- the reaction Ru(CH3C(CH2)CC(CH2)CH3)* → Ru* + CH3C(CH2)CC(CH2)CH3* on Ru(10-11): optB88-vdW//rev-vdW-DF2 (remark: this method puts whole depositions too far uphill) reaction energy with each species adsorbed separately -0.34 eV
- bond scission of adsorbed CHCHCHC that gives CCHCHC* and H* on molybdenum (110): rev-vdW-DF2 (remark: not checked against measurements) reaction energy with each species adsorbed separately -0.30 eV
- clean TiN(100), reaction Ru(EtCp)2 → C14H17Ru* + H* (by C-H scission, with the H going to the surface's N; Ru(EtCp)2 = bis(ethylcyclopentadienyl)ruthenium), 1.16 nm² cell: rev-vdW-DF2//r2SCAN+rVV10 (remark: not checked against measurements) ΔE_rxn (separated reactants → adsorbed products) -0.03 eV
- β-Si3N4(0001) with surface group densities of 6.0 nm⁻² for NH2 and 6.0 nm⁻² for NH, etch step (*N)2(*NH)SiBr + HF(g) → (*N)2SiBrF···*NH2 (HF adding across the Si-N back bond (to *NH)), 1.50 nm² cell: rev-vdW-DF2//r2SCAN+rVV10 (remark: not checked against measurements; other bonds change too; the product isn't quite the equation's) E(product) − E(separated reactants) -0.78 eV
- a-SiO2 with 4.1 OH/nm², reaction O-H* + O-SiH2(NHtBu)* → (O)2SiH2* + tBuNH2 (later ligand exchange; following O-H* + SiH2(NHtBu)2 → O-SiH2(NHtBu)* + tBuNH2; the grafted Si is bonded to one O of the surface), 1.45 nm² cell: r2SCAN+rVV10 (remark: not checked against measurements; may be largely strain; one patch of a glass that a learned potential made) ΔE_rxn (separated products) 0.78 eV, surface reaction energy excluding product desorption 0.03 eV, energy cost of desorbing the gaseous product from the surface 0.75 eV
- a-HfO2 (6.7 OH/nm²), reaction [C4H9S]* + Hf(OtBu)4 → OtBu* + [C4H9S]Hf(OtBu)3 (Hf(OtBu)4 = tetrakis(tert-butoxo)hafnium) at a full inhibitor layer of butanethiol (bound by BuSH + OH* → C4H9S* + H2O; 3.3 per nm²), 1.19 nm² cell: ωB97M-V//r2SCAN+rVV10 (remark: not checked against measurements; one patch of a glass that a learned potential made; the separated products may be too high) overall reaction energy, separated reactants to separated products 0.32 eV
- the reaction dmap* + NH3* → Hdmap* + NH2* on Cu(111), Hdmap: 1-dimethylamino-2-propanol, dmap: 1-dimethylamino-2-propoxide: optB88-vdW//rev-vdW-DF2 (remark: not checked against measurements) reaction energy with each species adsorbed separately 0.84 eV
- the reaction cyclo[CH(O)CHCHCHCH]* + O* → cyclo[CCH(O)CHCHCH]* + OH* on Rh(211): RPBE//rev-vdW-DF2 (remark: not checked against measurements) reaction energy with each species adsorbed separately 0.48 eV